- 4H-SiC in P63mc, Cl on C's site next to N on C's site, 4H polytype, charge +1, spin 1/2, on the hexagonal site of C and the hexagonal site of C, about C1 symmetry, nucleus: C with 4 Si at 1.87 to 1.90 Å, 4.41 Å from the atom with the most spin: r²SCAN on HSE06 geometries (remark: in a test radical the isotropic part was over 25% off the all-electron value) ¹³C isotropic hyperfine parameter a_iso 23.6 MHz, b(¹³C) (where A∥ = a + 2b) 1.41 MHz
- C in Fd-3m, #227, Zn_{C}, charge -1, spin 1/2, about C3v symmetry, nucleus: C with 3 C at 1.49 Å and 1 Zn at 1.85 Å, with the most spin: DD-PBE0 on HSE06 geometries ¹³C isotropic hyperfine parameter a_iso 79.7 MHz, b(¹³C) (where A∥ = a + 2b) 50.9 MHz, spin density integrated over the atom's Voronoi cell 0.414 electrons